DFT results

- InAlB2Sb4 [Cm], (010) surface, 8.1 Å film: PBE+D3(BJ) valence band maximum below the vacuum level 4.7 eV
- monoclinic Bi₃SbSeTe₅ [Cm], (010) facet, film thickness 6.5 Å: LAK (remark: doubtful: the cells may differ in a second way, such as a distortion that only some of them made, so their differences needn't come from the stated change) valence band maximum below the vacuum level 4.6 eV
- InAl3AsBi3 [Cm], (010) surface, 8.9 Å film: DFT-HSE06 valence band maximum below the vacuum level 4.8 eV
- tetragonal SnPbSeTe [P4/nmm], (100) facet, film thickness 6.6 Å: LAK valence band maximum below the vacuum level 4.2 eV
- rhombohedral lithium bismuthate (LiBiO₃) [R-3c], (11-20) facet, film thickness 8.2 Å: DFT-PBEsol valence band maximum below the vacuum level 7.4 eV
- SnPtSe₄, freestanding sheet: TPSS valence band maximum below the vacuum level 5.5 eV
- ferroelectric orthorhombic hafnium(IV) oxide, (100) facet, film thickness 5.2 Å: DFT-PBEsol valence band maximum below the vacuum level 7.4 eV
- monoclinic Al₃BP₄ [Cm], (010) facet, film thickness 7.4 Å: DFT-PBE valence band maximum below the vacuum level 5.6 eV